Compound	System	Theory	Remark	Result
bare (001) surface of monoclinic HfO₂	C atom (in C5H7O2; bonded to O and 2 C; one of 2 alike) of reacted acetylacetone (enol) (split into C5H7O2 (on Hf) and H (on O)), coverage 0.95 × 10¹⁴ cm⁻²	HSE06 ΔSCF on r2SCAN+rVV10 geometries	its lab check passed, but had no case like this; the surface is metastable, as it has a lower form; other products may be lower; less sure, as electrons probably drifted into a level that the hole pulls down	C 1s XPS binding energy referred to the vacuum level of the surface before adsorption and calibrated to a single measured peak 293.40 eV
adsorbate-free Mo(110)	C atom (in C4H9S; bonded to 2 H and 2 C; the higher in binding energy of 2 such) of reacted BuSH (split into C4H9S (on Mo) and H (on Mo)), coverage 0.89 × 10¹⁴ cm⁻²	r2SCAN ΔSCF on r2SCAN+rVV10 geometries	its lab check passed, but had no case like this; other products may be lower	Fermi-referenced C 1s XPS binding energy calibrated to a single measured peak 285.04 eV
α-quartz SiO2(0001) with 9.7 geminal silanols per nm²	C atom (bonded to 2 H, C and Al; one of 3 alike) of intact adsorbed AlEt3, coverage 0.70 per nm²	r2SCAN ΔSCF on r2SCAN+rVV10 geometries	its lab check passed, but had no case like this	C 1s XPS binding energy referred to the vacuum level of the surface before adsorption and calibrated to a single measured peak 288.37 eV
bare TiN (100) substrate	C atom (bonded to 3 H and C) of intact adsorbed BuNH2, coverage 0.86 × 10¹⁴ cm⁻²	PBEsol ΔSCF on r2SCAN+rVV10 geometries	its lab check passed, but had no case like this; the hole is probably overscreened in this small cell	Fermi-referenced C 1s XPS binding energy calibrated to a single measured peak 286.13 eV
H_fcc/Ru(0001) at θ_H = 1	C atom (bonded to 3 H, and to 3 Ru of the surface) of intact adsorbed CH2, coverage 0.99 × 10¹⁴ cm⁻²	RPBE ΔSCF on r2SCAN+rVV10 geometries	a bond of the surface opens	Fermi-referenced C 1s XPS binding energy calibrated to a single measured peak 283.96 eV
bare Si(100), with buckled dimers (p(2×2))	C atom (bonded to 3 H and Al; one of 2 alike) of intact adsorbed AlMe2Cl, coverage 0.85 per nm²	HSE06 ΔSCF on r2SCAN+rVV10 geometries	its lab check passed, but had no case like this; partly dissociated, with a bond stretched by over 18%; at best metastable, as a reacted form is lower	C 1s XPS binding energy referred to the vacuum level of the surface before adsorption and calibrated to a single measured peak 288.25 eV
clean (0001)-oriented α-Al₂O₃ surface	C atom (bonded to H and 2 C, and to Al of the surface) of intact adsorbed thiophene, coverage 0.73 × 10¹⁴ cm⁻²	PBEsol ΔSCF on r2SCAN+rVV10 geometries	its lab check passed, but had no case like this	C 1s XPS binding energy referred to the vacuum level of the surface before adsorption and calibrated to a single measured peak 290.76 eV
bare RuAl(110)	C atom (bonded to O and Co, and to 2 Ru and Al of the surface; one of 2 alike) of intact adsorbed CoCp(CO)2, coverage 1.00 per nm²	PBEsol ΔSCF on r2SCAN+rVV10 geometries	its lab check passed, but had no case like this	Fermi-referenced C 1s XPS binding energy calibrated to a single measured peak 285.57 eV
bare (0001) β-Si₃N₄	C atom (bonded to H and 2 C, and to N of the surface; C-C 1.46 to 1.57 Å, C-surface N 1.54 Å) of intact adsorbed aniline, coverage 0.67 × 10¹⁴ cm⁻²	r2SCAN ΔSCF on r2SCAN+rVV10 geometries	its lab check passed, but had no case like this; the surface is metastable, as it has a lower form	C 1s XPS binding energy referred to the vacuum level of the surface before adsorption and calibrated to a single measured peak 292.09 eV
amorphous InGaZnO4 with 6.9 OH per nm²	C atom (bonded to H, 2 C and Mg; C-C 1.42 Å, C-Mg 2.34 Å; one of 5 alike) of intact adsorbed MgCp2, coverage 0.86 per nm²	r2SCAN ΔSCF on r2SCAN+rVV10 geometries	its lab check passed, but had no case like this; one small patch, and a learned potential made the glass; the surface is metastable, as it has a lower form; partly dissociated, with a bond stretched by over 18%; a bond of the surface opens	C 1s XPS binding energy referred to the vacuum level of the surface before adsorption and calibrated to a single measured peak 288.54 eV
clean cubic TaN(100) in a distorted geometry	C atom (bonded to 3 H and C) of intact adsorbed EtSH, coverage 0.65 × 10¹⁴ cm⁻²	PBEsol ΔSCF on r2SCAN+rVV10 geometries	its lab check passed, but had no case like this; the thin slab distorts; the surface is metastable, as it has a lower form; the slab is probably too thin, so it may be 0.4 eV off; a charge-transfer final state, so the main line may lie higher	Fermi-referenced C 1s XPS binding energy calibrated to a single measured peak 286.47 eV
bare Ir(111)	C atom (bonded to 3 H and N; one of 2 alike) of intact adsorbed SiMe3(NMe2), coverage 0.98 per nm²	RPBE ΔSCF on r2SCAN+rVV10 geometries	its lab check passed, but had no case like this	Fermi-referenced C 1s XPS binding energy calibrated to a single measured peak 285.10 eV